formula, symmetry, case, theory, remark, result
Sn3S3Se2Te, Cm, "2D sheet, 1L", r²SCAN+rVV10, -, computed band gap 0.36 eV
MnFe14Zn, Cmmm, "neutral vacant Fe site (VFe) (site 4 of 6), 32-atom supercell", r²SCAN+rVV10, -, density of states within about 0.4 eV of the Fermi level 0.783 states/eV per atom; spin polarisation near the Fermi level -57.37 %; net spin moment of the cell 77.87 μB; largest spin moment on one atom 3.176 μB
NbW3S5Te3, P3m1, -, rVV10, -, density of states within about 0.4 eV of the Fermi level 0.303 states/eV per atom
Y4Au5In, P4/mmm, -, DFT (PBEsol), -, density of states within about 0.4 eV of the Fermi level 0.623 states/eV per atom
double perovskite CaHe2ZrF6, -, -, DFT (PBEsol), -, Poisson's ratio (Hill average) 0.320; longitudinal speed of sound in a polycrystal 5.808 km/s; transverse speed of sound in a polycrystal 2.988 km/s; elastic Debye temperature 399.8 K
SrSc2In3, P4/mmm, "neutral Sc-on-Sr antisite (ScSr), 24-atom cell, μ_i = μ_i(pure element)", OFR2, doubtful: it includes the strain energy of another functional's geometry, formation energy 0.67 eV
L10 VIr, P4/mmm, "As replacing vanadium (As_V), on 1 of 16 sublattice sites", rev-vdW-DF2, -, density of states within about 0.4 eV of the Fermi level 0.965 states/eV per atom
La9In3N2, P-3m1, "Pb substituting for In (site 2 of 2), 1 in 6", mBEEF, doubtful: it includes the strain energy of another functional's geometry, substitution energy -0.35 eV